## AuGe [Cmmm, No. 65]
a learned potential, harmonic, on a structure that the potential relaxed and DFT didn't results
MLIP-predicted lowest ω_opt(Γ) (< 0 if imaginary): 16 cm⁻¹
highest zone-centre mode wavenumber from an ML force field neglecting LO/TO splitting: 302 cm⁻¹
MLIP-predicted frequency of the softest cell-doubling mode (negative for an unstable mode): 7 cm⁻¹
most negative phonon frequency (MLIP, 0 if no imaginary modes): 0 cm⁻¹
highest phonon wavenumber calculated with a machine-learning force field: 302 cm⁻¹
average phonon frequency from a machine-learning interatomic potential: 140 cm⁻¹